DFT results

compound; symmetry; case; method; remark; result; measured
InGa3As4; Pm-3m; -; MS-B86bl; -; calculated band gap 0.00 eV; In0.25Ga0.75As (alloy, F-43m): band gap 1.18 eV (film, strained on GaAs, optical measurement)
Mn2FeGe; F-43m, #216; -; PBEsol+DMFT; -; "maximum PM-phase persistent d-shell moment 2.495 μ_B; largest instantaneous d-shell magnetic moment 2.886 μ_B"; -
PdPt7Sn; Imm2, #44; -; optPBE-vdW; -; ΔHf -0.15 eV/atom; -
Y3IrPd2Al3; P-62m, #189; -; LDA; -; average DOS within approximately ±0.2 eV of the Fermi level 0.658 states/eV per atom; -
Hf8Co4CuRh3; I4/mmm, #139; -; r2SCAN; -; "spin polarization ratio near the Fermi energy 27.47 %; highest spin moment of any atom 1.541 μ_B; excess enthalpy over a mechanical mixture of P4/mmm Hf2CoRh and P4/mmm Hf2CoCu -71.86 meV atom⁻¹"; -
TaNb2AsP2; Imm2, #44; neutral As self-interstitial (As_i), 48-atom supercell, elemental reference states; SevenNet-0+D3(BJ) (machine-learned potential); -; defect formation energy 2.29 eV; -
Mg3Pb4S3Se4; Cm, #8; -; HSE06; -; "calculated largest energy gap near the Fermi level 0.785 eV; calculated energy gap between occupied and unoccupied states 0.785 eV"; -
L10 PdHg; -; -; r2SCAN; -; "average DOS within approximately ±0.4 eV of the Fermi level 0.280 states/eV per atom; Voigt–Reuss–Hill shear modulus 34.27 GPa; aggregate Young's modulus Y (VRH) 94.45 GPa; elastic tensor component C11 175.8 GPa; elastic tensor component C12 90.69 GPa; elastic tensor component C13 117.2 GPa"; -
LaMn2SiN(1 0 0) slab; Cmcm, #63; 3.8 Å thick; N12; not the ground state; magnetic moment per atom 0.81 μB/atom; -
Rb4PbBr6; R-3c, #167; Br-site Se (Se_Br), 4.17% Se-doped; HSE06; -; "calculated largest energy gap near the Fermi level 3.128 eV; calculated energy gap between occupied and unoccupied states 1.275 eV; net spin magnetization integrated over the cell 1 μ_B; highest spin moment of any atom 0.434 μ_B"; -
BaAs2P; C2/m; (001) surface, 13.5 Å film; HSE06; -; surface energy γ 0.66 J m⁻²; -
NaNiSO4F; C2/c, #15; -; HLE16; not the ground state; highest spin moment of any atom 1.604 μ_B; -
PtPd3Ni4(1 0 0) slab; I4/mmm, #139; 5.7 Å thick; PBEsol; -; magnetic moment per atom 0.57 μB/atom; -
LaAgZn2(1 1 0) slab; Fm-3m, #225; 4.8 Å thick; PBEsol; -; surface energy γ 0.94 J m⁻²; -
LaTaO4; I41/a; (101) surface, 9.7 Å film; HSEsol; -; ionisation energy 6.31 eV; -
La6In2C; Fm-3m, #225; neutral In-on-La antisite defect (In_La), 36-atom simulation cell; r2SCAN; -; average DOS within approximately ±0.4 eV of the Fermi level 0.905 states/eV per atom; -